Formula & Space group & System & Theory & Remark & Result \\
\hline
clean (111) surface of aluminum & - & surface Al atom (bonded to 9 Al, and to O of the adsorbate; 0.1 Å above the adsorbate-free surface's top heavy atom; one of 3 alike) beside adsorbed atomic O, coverage 0.91 × 10¹⁴ cm⁻² & r²SCAN ΔSCF on r²SCAN+rVV10 geometries & its lab check passed, but had no case like this & Al 2p3/2 core-level binding energy relative to EF (calibrated against one experimental peak) 73.13 eV; ΔBE(Al 2p3/2) vs. the substrate peak 0.48 eV; initial-state contribution to the substrate-referenced aluminum 2p3/2 binding-energy shift 0.39 eV; final-state component of the Al 2p3/2 CLS (referenced to the substrate line) 0.09 eV \\
Y-substituted GaN in the layered hexagonal phase, kept flat, with Y at 33.3% cation-site occupancy & - & epitaxially strained to the (0001) plane of the wurtzite phase at +2% biaxial strain, single Ga₃₂Y₁₆N₄₈ SQS & r²SCAN+rVV10 & not checked against measurements & unit-cell edge length a 3.466 angstrom; c-axis lattice parameter 4.964 angstrom \\
cleavage of the Si(O)H–OH bond in gas-phase Si(O)H(OH) & - & - & r²SCAN-D4//ωB97X-D3(BJ) & not checked against measurements & bond cleavage energy at 0 K 5.21 eV \\
CoSi2 & Fm-3m & Sb on Si's site & RPBE + defect scattering theory & not checked against measurements & dilute-limit defect resistivity per at.% 1.05 μΩ cm per at.% \\
polar orthorhombic HfO₂ (space group 29) with cation-site Sc at 12.5% and compensating O vacancies on 3.12% of the O sublattice & - & no applied stress, Hf₂₈Sc₄O₆₂ quasirandom supercell (one configuration), homogeneous reversal via polar-spacer layer interchange & r²SCAN & the same calculation in r2SCAN+rVV10 missed its lab check; real films switch at far lower fields & intrinsic coercive field from max. dE/dP along the path, forward switching 11.3 MV/cm; Ec,int from the path's maximum slope, backward direction 12.0 MV/cm \\
B4 zinc(II) oxide & - & vacancy–N complex (V(Zn)–N(O)), charge +1, spin 1, about C1 symmetry, nucleus: O with 1 N at 1.24 Å, part of the defect, 1.24 Å from the atom with the most spin & HSE & - & ¹⁷O isotropic hyperfine coupling constant -36.9 MHz; anisotropic part b of the ¹⁷O hyperfine interaction (A∥ = a_iso + 2b) 39.8 MHz; ¹⁷O quadrupolar coupling constant CQ -5.77 MHz; EFG asymmetry parameter η 0.07; N↑ − N↓ in the atom's Voronoi cell 0.858 electrons; integrated s spin density inside the atomic PAW sphere 0.014 electrons \\
slab model of the orthorhombic Pca21 HfO₂ (001) surface (free-standing, 4 cation layers) & - & P ∥ c, 2 H₂O(ads) per face and 1 H⁺ transferred (+ face → − face) per 26 Å² cell & r²SCAN+rVV10 & not checked against measurements; rough, as the bare film leaves this phase & reaction energy per cell of the bare film taking up H₂O (negative when exothermic) -6.995 eV \\
diamond-cubic germanium & - & H interstitial defect, charge state +1, free-carrier scattering neglected, defect concentration 1 × 10²⁰ cm⁻³ & PBEsol (partly with r²SCAN force constants) + T-matrix and Boltzmann transport & the same calculation in r2SCAN missed its lab check on dopants that give free carriers; the host's gap nearly or wholly closes in this functional; rough, as an atom is too loosely held to be harmonic & lattice thermal conductivity reduction at 300 K 15 %; extra thermal resistivity at T = 300 K 3.6 m K/kW \\
gaseous SBr2⁺ & - & doublet, cation of: sulfur dibromide & ωB97X-D3(BJ) & - & net Hirshfeld charge on the S atom 0.38 e; Hirshfeld charge per Br atom 0.31 e; Hirshfeld spin population ρ_spin(S) 0.56; Hirshfeld spin on each Br 0.22 \\
gas-phase abstraction Rh(C2H4)2(acac) + CH3 → Rh(CH3C(O)CHC(CH2)O)(C2H4)2 + CH4 & - & acac: acetylacetonate & r²SCAN-D4//ωB97X-D3(BJ) & the same calculation in ωB97M-V missed its lab check on activation energies & doublet TS enthalpy relative to isolated reactants (T = 298 K) 21.6 kJ/mol \\
gas-phase reaction MoI3 → MoI2 + I & - & - & PBE0-D3(BJ) & not checked against measurements & reaction enthalpy at 298 K 250.0 kJ/mol; entropy change on reaction at a temperature of 298 K and a pressure of 1 bar 137 J/(mol K) \\
surface reaction BH₂Br_ads → BH₂_ads + Br_ads on single-crystal Mo(110) & - & - & rev-vdW-DF2 & this method missed its lab check; the saddle is mainly another motion than the bond's breaking & reaction barrier measured from the adsorbed reactant 0.03 eV; transition-state energy relative to the gas-phase reactant -2.92 eV \\
V_O near the a-Al₂O₃/bixbyite-In₂O₃(001) interface & - & 2.4 Å into the bixbyite In2O3 from interface 1, at a site bonded to 4 In & HSE & one site in one model & total spin moment in charge state +1 1 Bohr magnetons; minimum indium–indium separation across the vacancy in the +1 charge state 3.54 angstrom; largest Hirshfeld-projected spin on any one atom, an In atom, charge state +1 0.16 Bohr magnetons \\
2H-WS₂:Ta (P63/mmc, [Ta] = 5.7×10²⁰ cm⁻³, 3.12% of W sites) & - & layered bulk, periodic dopants (q = 0), undoped r2SCAN+rVV10 cell, w/o SOC & TASK on r²SCAN+rVV10 geometries & not checked against measurements & Fermi velocity relative to that of the undoped band, corrected for supercell zone folding 0.99; spectral weight of the band crossing EF after unfolding 82 %; Ta character of the band at the Fermi surface 5.5 %; pre-doping band weight on the replaced atom at EF 2.1 % \\
nitrogen substituting for oxygen in amorphous indium zinc oxide with In:Zn = 1:1 & - & at an O site originally bonded to Zn at 1.96 Å, In at 2.09 Å, In at 2.14 Å, Zn at 2.22 Å, Fermi level at the conduction band minimum, against ½N2 and ½O2 & r²SCAN & a learned potential made the glass; not checked against measurements, and a related check on crystals missed; a single hole may be bound too weakly; one site in one model & E_f (q = 0) 4.51 eV \\
ZrO2 & Pca21 & Ta on Zr's site & DD-RSH-CAM & this method missed its lab check & maximum stable charge state, q_max 1 e; minimum stable charge state -1 e \\
LaF3(0001) & - & reaction La(OiPr)* + 2 F* → La vacancy + LaF2(OiPr)(g) at a top La atom (originally bonded to 9 F), 1.33 nm² cell & ωB97M-V//r²SCAN+rVV10 & not checked against measurements & etch product desorption energy 6.85 eV \\
vacant O site in amorphous In–Ga oxide (In:Ga = 3:1) & - & sample #3, 180 atoms & HISS & a learned potential made the glass; not checked against measurements & trap depth below EC of the (+2/0) level, with the energetically preferred site taken for each charge 0.01 eV \\
In-Ga-Zn oxide (amorphous, 1:3:6 metal atomic ratio) & - & Zn atom (neighbours O at 1.96, 2.01, 2.15, 2.20 and 2.41 Å; H at 1.81 Å; nearest metal Zn at 2.82 Å; 1.81 Å from the defect) at interstitial H (charge 0; as H on metal; nearest metals Zn at 1.8 Å, Zn at 1.8 Å, Ga at 2.9 Å, Ga at 2.9 Å and Zn at 3.2 Å) & HSE06 on r²SCAN geometries & a learned potential made the glass; the structure isn't a minimum in HSE06; this form is never the stable one in HSE06 & local s spin magnetization inside the PAW sphere -0.003 electrons; np↑ − np↓ within the atomic PAW sphere 0.013 electrons; on-site d spin population (PAW sphere) 0.041 electrons \\
the aqueous cleavage of the Si-Si bond of Si(OH)3-SiH3 (a cluster model of silicon) by water (helped by NH3) & - & 3 further explicit waters, etchant at 1 mol/L, associative path & DLPNO-CCSD(T)/CBS//B3LYP-D4 plus ωB97M-V/SMD solvation & this method missed its lab check & Gibbs free energy of the reactant complex relative to the separated reactants at 25 °C 19.0 kJ/mol; ΔG of TS1 for Si-O bond formation at 25 °C with respect to the separate reactants 73.4 kJ/mol; free-energy difference at 25 °C (first intermediate, an adduct, minus separated reactants) 54.7 kJ/mol; G(TS2) − G(separated reactants) for the Si–Si bond-breaking step at 25 °C 63.9 kJ/mol; Gibbs free energy of the second intermediate (bond cleaved, new group on the central atom) relative to the separated reactants at 25 °C 30.4 kJ/mol; ΔG‡ for H transfer via TS3 measured from the separated reactants at 25 °C 36.3 kJ/mol \\
otherwise clean Si(001)-2×1 & - & reaction CH3* + H* → CH4(g) (recombinative desorption) at neighbouring atoms of two dimers in one row (Si-CH3 and Ge-H), 2.36 nm² cell & transition-state theory on HSE06-D3(BJ)//r²SCAN+rVV10 & r2SCAN+rVV10 missed its lab check on barriers & log10 of the rate constant in s⁻¹ at 400 °C -5.8; log10 of the rate constant in s⁻¹ at 600 °C -1.5; log10 of the rate constant in s⁻¹ at 800 °C 1.2; log10 of the rate constant in s⁻¹ at 1000 °C 3.1 \\
initially bare TiN(100), after adsorbing 16.8 O per nm² & - & 0.71 nm² cell & r²SCAN+rVV10 & a rebuilt layer, which a real surface needn't reach; from a provisional projection; the slab may be too thin & back-bond strength as mean ICOHP before modification, Ti–N bonds that stay intact at surface Ti bonding to 1 added O -3.11 eV; mean ICOHP per intact Ti–N back bond in the modified surface, surface Ti carrying 1 added O -3.23 eV \\
cleavage of the P–O bond in PH(O)(OCH₂CH₃)-OCH₂CH₃ by aqueous OH⁻ & - & microsolvated by 3 extra waters, 1 mol/L etchant, associative route & B3LYP-D4/C-PCM & this method missed its lab check & Gibbs free energy increase at 25 °C between the two points that define the ωB97M-V barrier 75.9 kJ/mol \\
bare Cu(111) & - & Br atom (bonded to 3 Cu of the surface) of reacted HBr (split into Br (on Cu) and H (on Cu)), coverage 1.14 per nm² & r²SCAN+rVV10 & other products may be lower & closest Br–Cu contact distance to the surface 2.49 angstrom; longest Br–Cu bond length to the surface 2.51 angstrom; height above the topmost non-hydrogen atom of the adsorbate-free surface 2.0 angstrom \\